DFT results

Q: What does r2SCAN meta-GGA give for the 119Sn Mössbauer spectrum of Ca2 La3 Sn4 (P2_1/c, #14)?
A: The site-averaged isomer shift δ_IS (CaSnO3 or SnO2 reference) is 1.95 mm/s.